Calculated properties

Within r2SCAN meta-GGA, W₃Re₂B₄C₃ [P3m1, #156] is found to have an energy of formation of -0.24 eV/atom.